- Y2Al2Sn [Cmmm, orthorhombic]: DFT (r2SCAN) (remark: metallic, and in good metals electrons carry most of the heat) K/G 1.48, longitudinal sound velocity v_L 5.04 km/s, transverse speed of sound 3.01 km/s, mean sound speed 3.33 km/s, Debye temperature (Θ_D) 348 K, κ_min 0.76 W/m-K
- CoPd3 [I4/mmm, tetragonal]: DFT (r2SCAN) volume per atom 14.2 Å3/atom
- Mg8Bi [I4/mmm]: DFT (r2SCAN) unscreened plasma energy of the conduction electrons 6.00 eV, lowest bare plasma energy over all polarisations 5.69 eV, lowest bulk plasmon energy 11.46 eV, plasmonic quality factor −ε_1/ε_2 at 633 nm 1.7, fraction of incident sunlight absorbed by an opaque specimen 16 %, visible transmittance T_vis at a film thickness of 10 nm 22 %
- Cs2Li3AlO4 [Ibam, orthorhombic]: DFT (r2SCAN) energy spacing of the two uppermost valence bands 0.07 eV
- ZrPd2 [I4/mmm, tetragonal]: DFT (r2SCAN) average net Bader charge per Zr atom 1.74 e, average net Bader charge per Pd atom -0.87 e
- AgCrSnS4 [Imma, orthorhombic], 119Sn Mössbauer spectrum: DFT (r2SCAN) isomer shift (IS) at the Sn site relative to CaSnO3 or SnO2 1.31 mm/s, quadrupolar splitting for Sn 0.33 mm/s, principal EFG component V_zz at the Sn site -3.98 ×10²¹ V/m², η_Q(Sn) 0.30
- Tl2CdMnCl6 [R-3, rhombohedral]: hybrid DFT (HSE06) calculated bandgap energy 3.77 eV
- Co2Zn2Ga [P4/mbm, tetragonal]: r²SCAN + SOC cobalt orbital moment m_orb for S ∥ c 0.050 Bohr magnetons, m_orb(Co) for M ∥ a 0.056 Bohr magnetons